compound & symmetry & functional & result & experiment \\
\hline
monoclinic CrNpOSe$_2$ & C2/m & r2SCAN & saturation magnetic polarisation J$_s$ 0.89 T; DOS spin polarization at E$_F$ 100 % & - \\
Nb2Co3Ga2 & R3m & r2SCAN & saturation magnetic polarisation J$_s$ 0.11 T; DOS spin polarization at E$_F$ 5 % & - \\
Eu1 Fr2 O7 P2 & #15 & r2SCAN & saturation magnetic polarisation J$_s$ 0.38 T & - \\
tetragonal TaVFe$_2$ & P4/mmm & r2SCAN & saturation magnetic polarisation J$_s$ 0.46 T; DOS spin polarization at E$_F$ 29 % & - \\
monoclinic Nb$_2$V$_4$Co$_3$C$_3$ & C2/c & r2SCAN & saturation magnetic polarisation J$_s$ 0.18 T; DOS spin polarization at E$_F$ -3 % & - \\
trigonal Sc$_2$Zr$_3$N$_4$ & P$\bar{3}$m1 & r2SCAN & saturation magnetic polarisation J$_s$ 0.041 T; DOS spin polarization at E$_F$ 30 % & - \\
cubic VMnIrZn & F$\bar{4}$3m & r2SCAN & saturation magnetic polarisation J$_s$ 0.48 T; DOS spin polarization at E$_F$ -25 % & - \\
tetragonal MnB & I4$_1$/amd & r2SCAN & saturation magnetic polarisation J$_s$ 1.52 T; DOS spin polarization at E$_F$ -6 % & MnB (Pnma): saturation moment per atom = 0.96 μB (0 K) \\
orthorhombic Mn$_2$Co & Imma & r2SCAN & saturation magnetic polarisation J$_s$ 1.53 T; DOS spin polarization at E$_F$ 32 % & - \\
orthorhombic MgPdIr$_2$O$_6$ & Cmmm & r2SCAN & saturation magnetic polarisation J$_s$ 0.18 T; DOS spin polarization at E$_F$ -69 % & - \\
tetragonal Fe$_6$CoIr & P4/mmm & r2SCAN & saturation magnetic polarisation J$_s$ 2.32 T; DOS spin polarization at E$_F$ -23 % & - \\
MgFeRh & P4/nmm & r2SCAN & saturation magnetic polarisation J$_s$ 0.91 T; DOS spin polarization at E$_F$ -4 % & - \\
orthorhombic V$_4$O$_9$ & Cmmm & r2SCAN+U & saturation magnetic polarisation J$_s$ 0.14 T & - \\
cubic Cu$_3$Ir$_4$O$_{12}$ & Im$\bar{3}$ & r2SCAN & saturation magnetic polarisation J$_s$ 0.30 T; DOS spin polarization at E$_F$ 10 % & - \\
PdCrO4 & I41md & r2SCAN & saturation magnetic polarisation J$_s$ 0.39 T; DOS spin polarization at E$_F$ 100 % & - \\
Ba2 Rb3 S6 U1 & #12 & r2SCAN+rVV10 & saturation magnetic polarisation J$_s$ 0.031 T & - \\
monoclinic Ca$_8$NiN$_2$ & C2/m & r2SCAN & saturation magnetic polarisation J$_s$ 0.021 T; DOS spin polarization at E$_F$ 6 % & - \\
trigonal RbCaPuBr$_6$ & P$\bar{3}$1c & r2SCAN+rVV10 & saturation magnetic polarisation J$_s$ 0.17 T & - \\
orthorhombic HfCuAl & Amm2 & r2SCAN & saturation magnetic polarisation J$_s$ 0.22 T; DOS spin polarization at E$_F$ -1 % & - \\
tetragonal BaCoGa & P4/nmm & r2SCAN+rVV10 & saturation magnetic polarisation J$_s$ 0.056 T; DOS spin polarization at E$_F$ 39 % & - \\
triclinic Ba$_2$PbAmO$_6$ & P$\bar{1}$ & r2SCAN & saturation magnetic polarisation J$_s$ 0.36 T & - \\
hexagonal Ti$_2$PdAl$_3$ & P6$_3$/mmc & r2SCAN & saturation magnetic polarisation J$_s$ 0.32 T; DOS spin polarization at E$_F$ -28 % & - \\
rhombohedral Cu$_3$Mn$_3$Te$_8$ & R$\bar{3}$m & r2SCAN & saturation magnetic polarisation J$_s$ 0.33 T; DOS spin polarization at E$_F$ 21 % & - \\
K2NaVOF5 & I4mm & r2SCAN+U & saturation magnetic polarisation J$_s$ 0.083 T & - \\